Calculated properties

We ran r2SCAN and HSE06 on GaNiDy3S7 (P63) and found that its static dielectric constant is 14.9.
We ran r2SCAN+rVV10 on Al2MgTe4 (I-42m) (remark: without LO-TO splitting) and found that its highest zone-center phonon is 361 cm-1.
When B19 PtNb is calculated with DFT (r2SCAN), the vibrational free energy (50 K) is 27 meV/atom, the vibrational free energy (100 K) is 23 meV/atom, the vibrational free energy (200 K) is 3 meV/atom, the vibrational free energy (298 K) is -29 meV/atom, the vibrational free energy (600 K) is -169 meV/atom and the vibrational free energy (1000 K) is -414 meV/atom.
When NiMg3O4 (Pm-3m) is calculated with PBEsol+U, the electronic permittivity is 3.93, the ionic permittivity is 6.72, the refractive index is 1.98, the birefringence is 0.000, the reflectance below the gap is 0.108 and the electronic polarisability is 8.74 Å³ per formula unit.
When MgZnSnF6 (P312) is calculated with DFT (r2SCAN), the refractive indices for light polarised (across c) is 1.628 and the refractive indices for light polarised (along c) is 1.642.
We ran HSE06 + spin-orbit coupling on free holes in NbAgS3 (Cmcm) and found that its Seebeck coefficient at 600 K (doping 1e+18 per cm³) is 140 μV/K, its Seebeck coefficient at 600 K (doping 1e+19 per cm³) is 285 μV/K, its Seebeck coefficient at 600 K (doping 1e+20 per cm³) is 134 μV/K and its Seebeck coefficient at 600 K (doping 1e+21 per cm³) is 51 μV/K.
We ran r2SCAN + spin-orbit coupling on electrons in SrTiN2 (P4/nmm) (remark: The undoped crystal's own electrons and holes change the coefficient by 10 μV/K or more up to 10¹⁸ per cm³ at 900 K, and the second set's often at heavier doping and lower temperature too. Those values hang on the gap, and on giving electrons and holes the same relaxation time. r2SCAN usually makes a gap too narrow. HSE06 gives these bands a gap of 1.94 eV) and found that its highest power factor over relaxation time (300 K) is 7.2 ×10¹⁰ W/(m K² s), its highest power factor over relaxation time (600 K) is 14 ×10¹⁰ W/(m K² s) and its highest power factor over relaxation time (900 K) is 19 ×10¹⁰ W/(m K² s).
When TiCl3 (C2/c) is calculated with r2SCAN+U+rVV10, the magnetic moment is 0.00 μB/atom.
When ZnCdMg2Se4 (I-42m) (at 300 K) is calculated with r2SCAN+rVV10, the lattice thermal conductivity (a) is 7.6 W/(m K), the lattice thermal conductivity (b) is 7.6 W/(m K) and the lattice thermal conductivity (c) is 6.3 W/(m K).
When ZrZn6Ba6S14 (I4/mcm) is calculated with r2SCAN+rVV10, the mean phonon frequency (Ba) is 80 cm-1, the mean phonon frequency (Zn) is 155 cm-1, the mean phonon frequency (Zr) is 164 cm-1 and the mean phonon frequency (S) is 224 cm-1.
We ran r2SCAN+rVV10 on MoSeS (P-3m1) and found that its compliances at 0 K (S11 + S12) is 4.06 1/TPa, its compliances at 0 K (S13) is -1.50 1/TPa and its compliances at 0 K (S33) is 27.9 1/TPa.
When NbS2Br2 (C2/m) (at 300 K) is calculated with r2SCAN+rVV10, the lattice thermal conductivity is 4.8 W/(m K), the isotopically pure lattice thermal conductivity is 4.9 W/(m K), the lattice thermal conductivity in 100 nm grains is 3.1 W/(m K), the lattice thermal diffusivity is 3.2 mm²/s, the isochoric heat capacity is 1.53 MJ/(m³ K) and the heat capacity weighted anharmonic linewidth percent of frequency is 1.1.
When Cd3BeSe4 (P-43m) is calculated with r2SCAN+rVV10, the isochoric specific heat at 298 K is 0.280 J/(g K).
When hexagonal TcBaO3 (at 600 K) is calculated with DFT (r2SCAN), the cubic forces at classical thermal displacements percent of harmonic is 22, the four phonon percent of heat carrying phonons scattering is 11 and the tunnelling percent of conductivity is 20.
When CaMg5Sb4 (P-3m1) is calculated with r2SCAN+rVV10 and r2SCAN, the strongest infrared line is 229 cm-1, the strongest infrared line's intensity is 1453 km/mol, the total infrared intensity is 3977 km/mol and the highest polar longitudinal frequency is 268 cm-1.
We ran DFT (r2SCAN) on GaMgF5 (C2221) and found that its mean phonon frequency (Mg) is 335 cm-1, its mean phonon frequency (Ga) is 256 cm-1 and its mean phonon frequency (F) is 329 cm-1.
When Bi2OS2 (P4/nmm) is calculated with r2SCAN+rVV10, the isochoric specific heat at 298 K is 0.230 J/(g K).
When Y2OS2 (P21/c) is calculated with DFT (r2SCAN), the highest phonon frequency is 518 cm-1, the mean phonon frequency is 240 cm-1, the Debye temperature of the mean phonon frequency is 460 K, the widest phonon gap is 58 cm-1, the zero point energy is 44.6 meV/atom and the isochoric specific heat at 298 K is 0.426 J/(g K).
We ran DFT (r2SCAN) on La3Ge6N11 (P4bm) and found that its highest polar longitudinal frequency is 1008 cm-1.
We ran r2SCAN and r2SCAN+rVV10 on Sr5OS4 (I4) and found that its refractive indices for light polarised (across c) is 2.047 and its refractive indices for light polarised (along c) is 2.049.
When CaTe (Pm-3m) is calculated with r2SCAN+rVV10 (remark: has imaginary modes; may be too low, without LO-TO splitting), the highest phonon frequency is 225 cm-1.
When negative charge carriers (e⁻) in AlBa3P3 (Cmce) is calculated with HSE06 + spin-orbit coupling, the highest power factor over relaxation time (300 K) is 3.7 ×10¹⁰ W/(m K² s), the highest power factor over relaxation time (600 K) is 9.6 ×10¹⁰ W/(m K² s) and the highest power factor over relaxation time (900 K) is 16 ×10¹⁰ W/(m K² s).
We ran HSE06 + spin-orbit coupling on negative charge carriers (e⁻) in SnBeAsP (I212121) and found that its Seebeck coefficient at 600 K (doping 1e+18 per cm³) is -557 μV/K, its Seebeck coefficient at 600 K (doping 1e+19 per cm³) is -361 μV/K, its Seebeck coefficient at 600 K (doping 1e+20 per cm³) is -182 μV/K and its Seebeck coefficient at 600 K (doping 1e+21 per cm³) is -87 μV/K.
We ran HSE06 + spin-orbit coupling on AlInSe2 (C2/c) and found that its undoped Seebeck coefficient (300 K) is -239 μV/K, its undoped Seebeck coefficient (600 K) is -126 μV/K and its undoped Seebeck coefficient (900 K) is -96 μV/K.